ordered Ta₀.₇₅Nb₀.₂₅N (C2, #5) / AM05 / harmonic average of the effective mass of holes over crystal directions: 0.162 m_e / mixing energy relative to NbN and TaN in the I41md structure: -2.717 meV atom⁻¹
In2SeS (Pm), sheet, 1 layer / PBE+D3(BJ) (remark: doubtful) / harmonic average of the effective mass of holes over crystal directions: 3.999 m_e
ordered AlP₀.₈₇₅Sb₀.₁₂₅ (Cm, #8) / PBE+D3(BJ) / harmonic average of the effective mass of holes over crystal directions: 0.323 m_e
Al₃GaIn₄N₈ (Pm, #6) / DFT-LDA / harmonic average of the effective mass of holes over crystal directions: 0.470 m_e / mixing energy relative to InGaN₂ and InAlN₂ in the Pm structure: -3.433 meV atom⁻¹
NbO₈Sc₂Ta (P2, #3) / GGA-PBE (remark: doubtful) / harmonic average of the effective mass of holes over crystal directions: 2.469 m_e
Ga4Al4Si3GeO20 (P1) / r²SCAN / harmonic average of the effective mass of holes over crystal directions: 2.550 m_e / mixing energy relative to GaAlGeO₅ and GaAlSiO₅ in the Pc structure: 1.715 meV atom⁻¹
Cl₆NiTi (R3, #146), free-standing 2D crystal, 2 layers / rev-vdW-DF2 (remark: doubtful) / harmonic average of the effective mass of holes over crystal directions: 4.243 m_e
Ga₂Li₂O₃S (Pc, #7) / GGA-PBEsol (remark: doubtful) / harmonic average of the effective mass of holes over crystal directions: 3.089 m_e
AlGa₃O₈Pb₂ (P1, #1) / GGA-PBEsol (remark: doubtful) / harmonic average of the effective mass of holes over crystal directions: 1.465 m_e
Mg₃N₈Si₄Zn (P1, #1) / GGA-PBE / harmonic average of the effective mass of holes over crystal directions: 1.193 m_e
Ga3Al5Sb2As6 (Cm) / TPSS / harmonic average of the effective mass of holes over crystal directions: 0.164 m_e
CNNaO (Cm, #8) / GGA-PBE / harmonic average of the effective mass of holes over crystal directions: 2.636 m_e